Simulation summary

1. ZrSiO4 (space group I41/amd), La on Zr's site next to interstitial H, charge +1, spin 1/2, about C1 symmetry, nucleus: Si with 4 O at 1.61 to 1.67 Å, 2.99 Å from the atom with the most spin: DFT-HSE06 (remark: this charge is never the stable one; the isotropic part lacks core polarization) principal ²⁹Si hyperfine value (smallest in size) 13.4 MHz, principal ²⁹Si hyperfine value (middle in size) 15.1 MHz, principal ²⁹Si hyperfine value (largest in size) 15.3 MHz
2. β-Si3N4, Tc incorporated on the Si sublattice, charge +1, spin 1, about Cs symmetry, nucleus: Si with 4 N at 1.72 to 1.76 Å, 3.23 Å from the atom with the most spin, mean of 2 alike: DFT-HSE06 (remark: the isotropic part lacks core polarization) principal ²⁹Si hyperfine value (smallest in size) -8.38 MHz, principal ²⁹Si hyperfine value (middle in size) -8.53 MHz, principal ²⁹Si hyperfine value (largest in size) -12.0 MHz
3. 4H-SiC (space group P63mc), Sc on Si's site next to interstitial O, 4H polytype, charge 0, spin 1/2, on the quasi-cubic site of Si, about Cs symmetry, nucleus: Si with 4 C at 1.84 to 1.93 Å, 4.8 Å from the atom with the most spin: DFT-HSE06 (remark: the isotropic part lacks core polarization) principal ²⁹Si hyperfine value (smallest in size) -6.04 MHz, principal ²⁹Si hyperfine value (middle in size) -6.24 MHz, principal ²⁹Si hyperfine value (largest in size) -10.9 MHz
4. diamond cubic Si (space group Fd-3m), Au on Si's site next to Te on Si's site, charge 0, spin 1/2, about Cs symmetry, nucleus: Si with 4 Si at 2.36 to 2.37 Å, 3.81 Å from the atom with the most spin, mean of 2 alike: DFT-HSE06 (remark: the isotropic part lacks core polarization) principal ²⁹Si hyperfine value (smallest in size) -17.5 MHz, principal ²⁹Si hyperfine value (middle in size) -19.1 MHz, principal ²⁹Si hyperfine value (largest in size) -30.1 MHz
5. α-quartz SiO2 (space group P3221, No. 154), pair made of Al incorporated on the Si sublattice and Sn incorporated on the Si sublattice, charge 0, spin 1/2, about C1 symmetry, nucleus: Si with 4 O at 1.60 to 1.62 Å, 4.62 Å from the atom with the most spin: DFT-HSE06 (remark: HSE06, which gave the structure, may spread the hole too far; the isotropic part lacks core polarization) principal ²⁹Si hyperfine value (smallest in size) 0.44 MHz, principal ²⁹Si hyperfine value (middle in size) 0.75 MHz, principal ²⁹Si hyperfine value (largest in size) 0.80 MHz
6. zinc blende SiGe, interstitial Mn, an ordered alloy, charge 0, spin 3/2, about C3v symmetry, nucleus: Si with 4 Ge at 2.38 to 2.40 Å, 4.64 Å from the atom with the most spin, mean of 3 alike: DFT-HSE06 (remark: the ground state is unsure; the isotropic part lacks core polarization) principal ²⁹Si hyperfine value (smallest in size) -2.96 MHz, principal ²⁹Si hyperfine value (middle in size) -3.22 MHz, principal ²⁹Si hyperfine value (largest in size) -4.31 MHz
7. cubic Y2O3, pair made of Si incorporated on the Y sublattice and an O vacancy defect, charge 0, spin 1/2, on the Y site with 6 O at a mean 2.28 Å, about C1 symmetry, nucleus: Si with 2 O at 1.68 to 1.69 Å, part of the defect and with the most spin: DFT-HSE06 (remark: this charge is never the stable one; the isotropic part lacks core polarization) principal ²⁹Si hyperfine value (smallest in size) -65.3 MHz, principal ²⁹Si hyperfine value (middle in size) 71.6 MHz, principal ²⁹Si hyperfine value (largest in size) 81.0 MHz
8. Si2N2O (space group Cmc21), B on Si's site next to O on N's site, charge -1, spin 1/2, about C1 symmetry, nucleus: Si with 1 O at 1.61 Å and 3 N at 1.73 to 1.74 Å, 2.74 Å from the atom with the most spin: DFT-HSE06 (remark: this charge is never the stable one; the isotropic part lacks core polarization) principal ²⁹Si hyperfine value (smallest in size) -19.9 MHz, principal ²⁹Si hyperfine value (middle in size) -20.0 MHz, principal ²⁹Si hyperfine value (largest in size) -22.6 MHz
9. HfSiO4 (space group I41/amd), Al on Si's site next to Ti on Hf's site, charge 0, spin 1/2, about Cs symmetry, nucleus: Si with 4 O at 1.61 to 1.64 Å, 3.88 Å from the atom with the most spin: DFT-HSE06 (remark: the isotropic part lacks core polarization) principal ²⁹Si hyperfine value (smallest in size) 0.81 MHz, principal ²⁹Si hyperfine value (middle in size) 1.42 MHz, principal ²⁹Si hyperfine value (largest in size) 1.52 MHz